When B2H6 adsorbed on methylated amorphous SiO2 as a model for SiOCH, with 2.8 Si–CH3 nm⁻² and 1.4 OH nm⁻² (lateral cell area: 1.45 nm²) is calculated with r²SCAN+rVV10 (remark: one patch of a glass that a learned potential made; the slab may have a lower form), the d_min(H_mol–H_surf) is 1.97 Å and the net molecular charge in the adsorbed state (Bader partitioning) is 0.02 e.

When Si3H8 adsorbed on amorphous Si3N4 with 4.3 NH2 and 4.3 NH per nm² (1.16 nm² cell) is calculated with r²SCAN+rVV10 (remark: one patch of a glass that a learned potential made; the slab has a lower form), the d_min(H_mol–H_surf) is 2.09 Å.

When H2 adsorbed on a full inhibitor layer of (dimethylamino)trimethylsilane (bound by SiMe3(NMe2) + H* → SiC3H9* + C2H7N; 2.7 per nm²) on a-Al2O3 with a surface OH coverage of 7.2 per nm² (lateral cell area: 1.11 nm²) is calculated with r²SCAN+rVV10 (remark: one patch of a glass that a learned potential made; the slab has a lower form), the d_min(H_mol–H_surf) is 2.19 Å and the net molecular charge in the adsorbed state (Bader partitioning) is 0.00 e.

When bis(cyclopentadienyl)ruthenium adsorbed on AlN(0001) with three NH2 and one NH3 per four surface Al atoms (lateral cell area: 1.00 nm²) is calculated with r²SCAN+rVV10 (remark: the polar slab has an unscreened field), the d_min(H_mol–H_surf) is 2.21 Å and the net molecular charge in the adsorbed state (Bader partitioning) is -0.02 e.

When H2 adsorbed on a full inhibitor layer of ethanol (bound by EtOH → C2H5O* + ½ H2; 5.9 per nm²) on pristine Mo(110) (lateral cell area: 1.54 nm²) is calculated with r²SCAN+rVV10 (remark: the reference surface relaxed to a lower form), the d_min(H_mol–H_surf) is 2.62 Å and the net molecular charge in the adsorbed state (Bader partitioning) is 0.00 e.